Relaxed structures from a DFT study of these cases:
- the etch step (*Si)2(*SiF)SiF + ClF(g) → (*Si)2SiF2 + *SiClF (ClF breaking the Si-Si dimer bond) on Si(100)-(2×1), with one F on each dimer atom
- the etch step ClF(g) → Cl (on the site's own Si) + F (on a further Si and a further Si), with the surface's Si-Si parted (the first reaction of ClF near the Si-Si dimer bond of (*Si)2(*SiF)SiF) on Si(100)-(2×1), with one F on each dimer atom

They can include metastable forms, forms that only their symmetry keeps from distorting, and reference structures, such as a clean host or a free molecule. Many lattices were held, and may come from another functional. Learned potentials proposed many of the starting structures, and made any amorphous part.

A slab (1 Cl, 9 F, 16 H and 56 Si atoms), relaxed in r2SCAN+rVV10 with the first 32 atoms held:
82
Lattice="10.8715 0 0 0 10.8715 0 0 0 25" pbc="T T F"
H 0.806 0.806 6.004
H 6.24 0.804 6
H 1.912 1.912 6.004
H 7.35 1.914 6
H 3.523 3.523 6.004
H 8.957 3.522 6
H 4.63 4.63 6.004
H 10.068 4.632 6
H 0.804 6.24 6
H 6.241 6.241 6.004
H 1.914 7.35 6
H 7.348 7.348 6.004
H 3.522 8.957 6
H 8.959 8.959 6.004
H 4.632 10.068 6
H 10.066 10.066 6.004
Si 0 0 6.927
Si 5.436 0 6.927
Si 2.718 2.718 6.927
Si 8.154 2.718 6.927
Si 0 5.436 6.927
Si 5.436 5.436 6.927
Si 2.718 8.154 6.927
Si 8.154 8.154 6.927
Si 4.077 1.359 8.286
Si 9.513 1.359 8.286
Si 1.359 4.077 8.286
Si 6.795 4.077 8.286
Si 4.077 6.795 8.286
Si 9.513 6.795 8.286
Si 1.359 9.513 8.286
Si 6.795 9.513 8.286
Si 8.134 0.019 9.645
Si 5.459 2.695 9.643
Si 10.866 2.732 9.64
Si 8.159 5.421 9.638
Si 2.695 5.458 9.643
Si 0.018 8.135 9.644
Si 5.423 8.159 9.639
Si 2.732 10.866 9.638
Si 4.076 4.076 10.924
Si 9.512 9.511 10.935
Si 1.379 1.376 10.957
Si 9.51 4.076 11.029
Si 6.778 6.774 10.957
Si 4.079 9.516 11.027
Si 6.796 1.36 11.074
Si 1.358 6.796 11.071
Si 0.009 0.006 12.256
Si 2.75 2.748 12.296
Si 5.406 5.403 12.294
Si 8.147 8.143 12.258
Si 8.179 2.731 12.438
Si 10.843 5.425 12.432
Si 2.73 8.184 12.428
Si 5.426 10.846 12.436
Si 9.569 1.299 13.719
Si 4.014 1.375 13.725
Si 1.369 4.011 13.717
Si 6.776 4.141 13.729
Si 4.145 6.788 13.712
Si 9.459 6.851 13.724
Si 6.857 9.459 13.72
Si 1.303 9.566 13.72
Si 2.203 0.487 14.944
Si 0.488 2.201 14.944
Si 7.664 5.951 14.948
Si 5.952 7.669 14.943
Si 10.363 8.665 14.914
Si 8.672 10.356 14.912
Si 5.608 2.542 15
Si 2.558 5.601 14.963
F 6.738 1.418 15.258
F 1.454 6.702 15.349
F 2.601 0.098 16.448
F 0.102 2.604 16.447
F 3.074 5.092 16.371
F 5.541 8.052 16.445
F 8.049 5.552 16.452
F 10.649 8.382 16.463
F 8.387 10.641 16.462
Cl 5.05 3.082 16.872

A slab (1 Cl, 9 F, 16 H and 56 Si atoms), relaxed in r2SCAN+rVV10 with the first 32 atoms held:
82
Lattice="10.8715 0 0 0 10.8715 0 0 0 25" pbc="T T F"
H 0.806 0.806 6.004
H 6.24 0.804 6
H 1.912 1.912 6.004
H 7.35 1.914 6
H 3.523 3.523 6.004
H 8.957 3.522 6
H 4.63 4.63 6.004
H 10.068 4.632 6
H 0.804 6.24 6
H 6.241 6.241 6.004
H 1.914 7.35 6
H 7.348 7.348 6.004
H 3.522 8.957 6
H 8.959 8.959 6.004
H 4.632 10.068 6
H 10.066 10.066 6.004
Si 0 0 6.927
Si 5.436 0 6.927
Si 2.718 2.718 6.927
Si 8.154 2.718 6.927
Si 0 5.436 6.927
Si 5.436 5.436 6.927
Si 2.718 8.154 6.927
Si 8.154 8.154 6.927
Si 4.077 1.359 8.286
Si 9.513 1.359 8.286
Si 1.359 4.077 8.286
Si 6.795 4.077 8.286
Si 4.077 6.795 8.286
Si 9.513 6.795 8.286
Si 1.359 9.513 8.286
Si 6.795 9.513 8.286
Si 8.131 0.02 9.641
Si 5.453 2.698 9.643
Si 10.855 2.738 9.642
Si 8.177 5.416 9.641
Si 2.698 5.453 9.643
Si 0.02 8.13 9.641
Si 5.416 8.176 9.641
Si 2.738 10.854 9.642
Si 1.363 1.363 10.932
Si 4.072 4.072 10.934
Si 6.798 6.797 10.922
Si 9.508 9.508 10.92
Si 6.791 1.359 11.069
Si 9.518 4.077 11.068
Si 1.359 6.791 11.069
Si 4.078 9.517 11.068
Si 5.439 5.439 12.242
Si 10.867 10.867 12.239
Si 2.717 2.717 12.277
Si 8.154 8.153 12.254
Si 5.43 0.006 12.468
Si 8.155 2.719 12.451
Si 0.006 5.43 12.469
Si 2.72 8.154 12.451
Si 9.567 1.296 13.707
Si 6.74 4.138 13.71
Si 4.139 6.74 13.71
Si 9.457 6.849 13.724
Si 6.85 9.458 13.723
Si 1.296 9.566 13.707
Si 4.018 1.415 13.756
Si 1.415 4.018 13.757
Si 2.2 0.482 14.938
Si 0.483 2.199 14.938
Si 4.951 3.232 14.937
Si 3.234 4.949 14.938
Si 7.649 5.938 14.922
Si 5.939 7.65 14.921
Si 10.369 8.658 14.921
Si 8.658 10.369 14.921
F 2.567 0.005 16.426
F 0.007 2.565 16.426
F 5.422 2.863 16.427
F 2.866 5.419 16.428
F 8.033 5.542 16.429
F 5.543 8.036 16.428
F 10.763 8.275 16.429
F 8.276 10.763 16.429
F 2.716 2.714 16.919
Cl 2.779 2.784 18.562

A slab (1 Cl, 9 F, 16 H and 56 Si atoms), relaxed in r2SCAN+rVV10 with the first 32 atoms held:
82
Lattice="10.8715 0 0 0 10.8715 0 0 0 25" pbc="T T F"
H 0.806 0.806 6.004
H 6.24 0.804 6
H 1.912 1.912 6.004
H 7.35 1.914 6
H 3.523 3.523 6.004
H 8.957 3.522 6
H 4.63 4.63 6.004
H 10.068 4.632 6
H 0.804 6.24 6
H 6.241 6.241 6.004
H 1.914 7.35 6
H 7.348 7.348 6.004
H 3.522 8.957 6
H 8.959 8.959 6.004
H 4.632 10.068 6
H 10.066 10.066 6.004
Si 0 0 6.927
Si 5.436 0 6.927
Si 2.718 2.718 6.927
Si 8.154 2.718 6.927
Si 0 5.436 6.927
Si 5.436 5.436 6.927
Si 2.718 8.154 6.927
Si 8.154 8.154 6.927
Si 4.077 1.359 8.286
Si 9.513 1.359 8.286
Si 1.359 4.077 8.286
Si 6.795 4.077 8.286
Si 4.077 6.795 8.286
Si 9.513 6.795 8.286
Si 1.359 9.513 8.286
Si 6.795 9.513 8.286
Si 8.136 0.018 9.64
Si 5.437 2.704 9.64
Si 10.855 2.739 9.639
Si 2.702 5.443 9.641
Si 8.174 5.421 9.642
Si 0.02 8.133 9.639
Si 5.419 8.176 9.643
Si 2.74 10.854 9.645
Si 1.369 1.374 10.933
Si 6.792 6.794 10.929
Si 9.515 9.51 10.931
Si 6.776 1.358 11.043
Si 4.07 4.074 10.956
Si 1.366 6.791 11.05
Si 9.524 4.08 11.061
Si 4.073 9.511 11.07
Si 0.022 0.003 12.245
Si 2.689 2.73 12.307
Si 5.427 5.45 12.259
Si 8.15 8.158 12.256
Si 8.123 2.731 12.408
Si 2.767 8.087 12.444
Si 5.434 0.005 12.458
Si 0.013 5.446 12.457
Si 9.485 1.262 13.65
Si 4.076 1.484 13.747
Si 6.749 4.149 13.701
Si 9.453 6.851 13.723
Si 6.825 9.435 13.729
Si 1.296 9.478 13.663
Si 1.456 4.102 13.79
Si 4.079 6.622 13.77
Si 2.526 0.158 14.892
Si 0.115 2.532 14.89
Si 7.64 5.948 14.915
Si 5.883 7.62 14.897
Si 10.358 8.648 14.93
Si 8.63 10.347 14.923
Si 4.996 3.28 14.998
Si 3.16 4.85 15.275
F 1.179 1.191 15.447
F 10.347 2.959 16.269
F 2.902 6.037 16.341
F 3 10.522 16.31
F 5.598 2.754 16.386
F 8.03 5.55 16.419
F 5.537 8.039 16.407
F 10.767 8.298 16.438
F 8.292 10.778 16.428
Cl 2.557 3.359 16.842

A slab (1 Cl, 9 F, 16 H and 56 Si atoms), relaxed in r2SCAN+rVV10 with the first 32 atoms held:
82
Lattice="10.8715 0 0 0 10.8715 0 0 0 27.5" pbc="T T F"
H 0.806 0.806 6.004
H 6.24 0.804 6
H 1.912 1.912 6.004
H 7.35 1.914 6
H 3.523 3.523 6.004
H 8.957 3.522 6
H 4.63 4.63 6.004
H 10.068 4.632 6
H 0.804 6.24 6
H 6.241 6.241 6.004
H 1.914 7.35 6
H 7.348 7.348 6.004
H 3.522 8.957 6
H 8.959 8.959 6.004
H 4.632 10.068 6
H 10.066 10.066 6.004
Si 0 0 6.927
Si 5.436 0 6.927
Si 2.718 2.718 6.927
Si 8.154 2.718 6.927
Si 0 5.436 6.927
Si 5.436 5.436 6.927
Si 2.718 8.154 6.927
Si 8.154 8.154 6.927
Si 4.077 1.359 8.286
Si 9.513 1.359 8.286
Si 1.359 4.077 8.286
Si 6.795 4.077 8.286
Si 4.077 6.795 8.286
Si 9.513 6.795 8.286
Si 1.359 9.513 8.286
Si 6.795 9.513 8.286
Si 8.13 0.021 9.64
Si 5.453 2.698 9.641
Si 10.855 2.737 9.642
Si 8.178 5.415 9.64
Si 2.698 5.452 9.642
Si 0.02 8.13 9.64
Si 5.416 8.177 9.64
Si 2.738 10.854 9.642
Si 1.364 1.363 10.932
Si 4.073 4.073 10.931
Si 6.799 6.798 10.918
Si 9.509 9.509 10.918
Si 6.79 1.359 11.066
Si 9.518 4.077 11.067
Si 1.358 6.79 11.066
Si 4.078 9.517 11.066
Si 5.44 5.439 12.237
Si 10.868 10.867 12.237
Si 2.718 2.718 12.273
Si 8.154 8.154 12.25
Si 8.154 2.718 12.448
Si 2.718 8.153 12.448
Si 5.429 0.006 12.466
Si 0.006 5.43 12.467
Si 9.566 1.296 13.703
Si 6.74 4.138 13.704
Si 4.139 6.74 13.703
Si 9.457 6.85 13.721
Si 6.85 9.457 13.719
Si 1.296 9.566 13.704
Si 4.019 1.416 13.751
Si 1.417 4.019 13.752
Si 2.2 0.483 14.931
Si 0.483 2.201 14.931
Si 4.951 3.233 14.932
Si 3.235 4.951 14.933
Si 7.649 5.937 14.917
Si 5.937 7.649 14.916
Si 10.368 8.658 14.918
Si 8.657 10.369 14.917
F 2.57 0.007 16.418
F 0.008 2.571 16.418
F 5.429 2.863 16.418
F 2.865 5.429 16.419
F 8.035 5.543 16.423
F 5.541 8.036 16.422
F 10.763 8.274 16.425
F 8.271 10.764 16.423
F 2.72 2.715 16.874
Cl 2.702 2.677 18.521

A slab (1 Cl, 9 F, 16 H and 56 Si atoms), relaxed in r2SCAN+rVV10 with the first 32 atoms held:
82
Lattice="10.8715 0 0 0 10.8715 0 0 0 27.5" pbc="T T F"
H 0.806 0.806 6.004
H 6.24 0.804 6
H 1.912 1.912 6.004
H 7.35 1.914 6
H 3.523 3.523 6.004
H 8.957 3.522 6
H 4.63 4.63 6.004
H 10.068 4.632 6
H 0.804 6.24 6
H 6.241 6.241 6.004
H 1.914 7.35 6
H 7.348 7.348 6.004
H 3.522 8.957 6
H 8.959 8.959 6.004
H 4.632 10.068 6
H 10.066 10.066 6.004
Si 0 0 6.927
Si 5.436 0 6.927
Si 2.718 2.718 6.927
Si 8.154 2.718 6.927
Si 0 5.436 6.927
Si 5.436 5.436 6.927
Si 2.718 8.154 6.927
Si 8.154 8.154 6.927
Si 4.077 1.359 8.286
Si 9.513 1.359 8.286
Si 1.359 4.077 8.286
Si 6.795 4.077 8.286
Si 4.077 6.795 8.286
Si 9.513 6.795 8.286
Si 1.359 9.513 8.286
Si 6.795 9.513 8.286
Si 8.134 0.019 9.645
Si 5.459 2.695 9.643
Si 10.867 2.731 9.639
Si 8.159 5.421 9.637
Si 2.695 5.459 9.642
Si 0.018 8.135 9.643
Si 5.423 8.159 9.64
Si 2.733 10.866 9.638
Si 4.076 4.077 10.923
Si 9.512 9.511 10.934
Si 1.379 1.376 10.956
Si 9.51 4.076 11.027
Si 6.777 6.774 10.956
Si 4.08 9.516 11.027
Si 6.795 1.359 11.073
Si 1.358 6.797 11.07
Si 0.01 0.005 12.253
Si 2.75 2.749 12.295
Si 5.405 5.403 12.294
Si 8.147 8.143 12.256
Si 8.179 2.73 12.435
Si 10.843 5.424 12.428
Si 2.73 8.184 12.428
Si 5.425 10.847 12.436
Si 9.569 1.298 13.715
Si 4.014 1.377 13.725
Si 1.368 4.011 13.714
Si 6.777 4.141 13.725
Si 4.144 6.787 13.713
Si 9.46 6.85 13.721
Si 6.857 9.458 13.718
Si 1.303 9.566 13.719
Si 2.203 0.488 14.944
Si 0.486 2.201 14.94
Si 7.666 5.951 14.945
Si 5.953 7.668 14.942
Si 10.363 8.664 14.913
Si 8.673 10.355 14.91
Si 5.61 2.544 14.997
Si 2.556 5.6 14.963
F 6.738 1.415 15.247
F 1.455 6.701 15.355
F 2.601 0.101 16.447
F 0.1 2.606 16.442
F 3.074 5.082 16.367
F 8.052 5.55 16.448
F 5.546 8.053 16.444
F 10.648 8.38 16.462
F 8.388 10.643 16.46
Cl 5.07 3.09 16.872
